Simulation summary

Tl4SiGe3P4 (Cm) by r²SCAN+SOC → near-Fermi-level density of states (DOS, window half-width ≈ 0.4 eV) 0.039 states/eV per atom
Ni4Sn5Ge3 (P-43m), +2.4% uniaxial strain along [001], other dimensions held by PBEsol → near-Fermi-level density of states (DOS, window half-width ≈ 0.4 eV) 0.396 states/eV per atom, E_strain 5.198 meV atom⁻¹, σ (uniaxial, tension positive) 3.844 GPa